Relaxed structures from a DFT study of the gas-phase oxidative addition Ir(C2H4)(acac) + CH3OH → IrH(C2H4)(CH3O)(acac); acac: acetylacetonate

They can include metastable forms and fragments. Learned potentials proposed many of the starting structures.

A free molecule (8 C, 15 H, 1 Ir and 3 O atoms, singlet), relaxed in ωB97X-D3(BJ):
27
pbc="F F F"
Ir 0.435 0.761 -0.714
C 1.575 2.542 -0.56
H 1.901 2.687 0.475
H 0.964 3.338 -0.999
C 2.259 1.653 -1.397
H 3.139 1.12 -1.024
H 2.175 1.749 -2.483
C 1.291 -0.68 3.296
H 0.861 -1.492 3.896
H 2.365 -0.864 3.142
H 1.196 0.268 3.848
C 0.615 -0.534 1.953
O 1.11 0.36 1.206
C -0.49 -1.36 1.644
H -0.782 -2.087 2.402
C -1.288 -1.298 0.497
C -2.489 -2.203 0.377
H -2.387 -2.812 -0.534
H -2.609 -2.861 1.248
H -3.392 -1.585 0.256
O -1.127 -0.521 -0.511
C -1.372 0.822 -3.024
H -2.286 0.698 -2.416
H -1.059 -0.185 -3.359
H -1.631 1.415 -3.92
O -0.344 1.493 -2.337
H 1.372 -0.425 -0.962

The reactants' complex (8 C, 15 H, 1 Ir and 3 O atoms, singlet), relaxed in ωB97X-D3(BJ):
27
pbc="F F F"
Ir 0.663 0.596 -0.489
C 0.554 2.138 -1.878
H 1.039 1.907 -2.836
H -0.465 2.529 -1.983
C 1.351 2.534 -0.766
H 2.442 2.59 -0.871
H 0.939 3.226 -0.021
C -0.385 -2.979 1.706
H 0.58 -3.137 2.214
H -0.426 -3.678 0.856
H -1.203 -3.205 2.402
C -0.441 -1.563 1.184
O 0.495 -1.263 0.36
C -1.464 -0.711 1.614
H -2.183 -1.128 2.319
C -1.668 0.635 1.231
C -2.844 1.394 1.8
H -3.415 0.8 2.525
H -2.481 2.314 2.283
H -3.509 1.696 0.976
O -0.952 1.308 0.429
C 2.093 -1.122 -2.512
H 1.569 -0.549 -3.285
H 3.035 -1.525 -2.917
H 1.444 -1.933 -2.152
O 2.385 -0.199 -1.446
H 2.847 -0.675 -0.743
